Calculated properties

decomposition of adsorbed Mo(CH₂CHCH₂)₂ to adsorbed Mo(CH₂CHCH₂) and adsorbed CH₂CHCH₂ on the Mo(110) surface was studied in harmonic transition-state theory on optB88-vdW//rev-vdW-DF2 (remark: the same calculation in rev-vdW-DF2 missed its lab check on barriers), where its log10(k_1/s⁻¹), forward step, T = 200 °C equals 3.5, its log10(k_1/s⁻¹), forward step, T = 300 °C equals 5.2, its log10(k_1/s⁻¹), forward step, T = 400 °C equals 6.4 and its lg(k_rev/s⁻¹) at 300 °C, site-normalised, unit coverages equals 7.6.
Helium interstitial at a 71° mixed dislocation with Burgers vector b = 1/2⟨111⟩ in tungsten (W) [Im3̄m, #229] (Burgers vector 1/2⟨111⟩, line along ⟨111⟩, glide plane (110), one defect per 8.2 Å of line) was studied in PBEsol, where its He nearest-neighbour distance in bulk equals 1.88 angstrom and its q_Löwdin(He), bulk equals 0.25 e.
Within r2SCAN+rVV10, a single Ne atom interacting with a perfect free-standing monolayer of 1H-WS₂ (in its well within the opening) is found to have a guest–midplane distance of 0.00 angstrom, a Bader charge on Ne of -0.11 e, a nearest-neighbor distance from guest Ne to sheet W of 2.12 angstrom, a pore widening, taken as the average in-plane shift of the nearest atoms away from the guest of 0.29 angstrom, a max. atomic displacement (sheet) of 0.29 angstrom and a total magnetic moment of 0.00 Bohr magnetons.
the gas-phase reaction Cd(OtBu)2 → Cd(OH)(OtBu) + Me2C=CH2 was studied in ωB97M-V//PBE0-D3(BJ) (remark: not checked against measurements), where its enthalpy of reaction at 298 K equals 61.7 kJ mol⁻¹, its reaction Gibbs free energy at 298 K and 1 bar equals 4 kJ mol⁻¹, its reaction Gibbs free energy at 500 K and 1 bar equals -37 kJ mol⁻¹ and its reaction Gibbs free energy at 700 K and 1 bar equals -78 kJ mol⁻¹.
the surface reaction CH₃O* → CH₃* + O* on the Ni-terminated δ-Ni₂Si(100) surface (axes b < a < c) was studied in RPBE//rev-vdW-DF2 (remark: not checked against measurements), where its ΔE of reaction with adsorbates at infinite separation equals -0.27 eV.
Within TASK on r2SCAN geometries, SiGe:Ga (F-43m, [Ga] = 1.5×10²¹ cm⁻³, 6.25% of the Si sublattice) (ordered alloy, periodic array of neutral dopants, at the undoped r2SCAN lattice, no spin-orbit coupling) (remark: not checked against measurements) is found to have a Fermi level penetration into the valence band (rigid bands of the pure host, same hole density) of 0.501 eV and a density of states at E_F with the host bands unperturbed and E_F shifted to give the same hole concentration of 5e+21 per eV per cm³.
Within rev-vdW-DF2, the reaction AlCl3* → AlCl2* + Cl* on Al/Ni-terminated NiAl(110) precovered with 7.5 Cl per nm² (0.94 nm² cell) (remark: this method missed its lab check on clean surfaces' barriers; the barrier may be too high, as the path starts above the reactants' lowest state; the saddle has no imaginary mode on a rigid slab) is found to have a difference in gas-referenced transition-state energy between the covered and clean surfaces (covered − clean) of 1.64 eV.
V_O in a-In-Ga-O (In:Ga = 1:5) (180-atom sample no. 1) was studied in DD-PBE0 + transition-state theory with r2SCAN prefactors (remark: a learned potential made the glass; not checked against measurements), where its activation energy for defect diffusion (charge +2, 100–400 °C) equals 1.62 eV and its base-10 logarithm of the diffusivity prefactor D_0 in cm²/s in the +2 charge state, 100–400 °C equals -1.7.
Within r2SCAN ΔSCF on HSE06 geometries, an O atom (bonded to 2 Si at 1.62 to 1.67 Å with an angle of 128°; 5.7 Å from the defect's centre; 1.0 Å into the amorphous SiO2 from the interface) at interstitial H (charge -1; 4.5 Å into the Si from the interface) in a stack of SiO₂/Si(110) (remark: atoms' shifts narrowly missed their lab check; one small model of the interface) is found to have an O 1s BE shift (reference: mean peak position inside the amorphous SiO₂, defect absent) of -1.32 eV.
A C atom (bonded to 2 H, C and S) of intact adsorbed BuSH on Ru(0001)-p(2×2)-O (θ = 1/4, hcp sites) (coverage 0.99 per nm²) was studied in RPBE ΔSCF on r2SCAN+rVV10 geometries (remark: its lab check passed, but had no case like this), where its C 1s XPS peak position on a Fermi-referenced binding-energy scale calibrated with one measured line equals 284.89 eV.
Within ωB97X-D3(BJ), gaseous NbBr3⁻ (quartet, anion of: niobium tribromide) is found to have a center-to-ligand Nb-Br separation of 2.530 angstrom and a ∠Br–Nb–Br of 120 degrees.
the electron-induced dipolar dissociation of gaseous HfF₂Cl into F⁻ and HfFCl⁺ was studied in PBE0-D3(BJ)//ωB97X-D3(BJ) (remark: not checked against measurements), where its thermochemical threshold at 0 K equals 11.00 eV.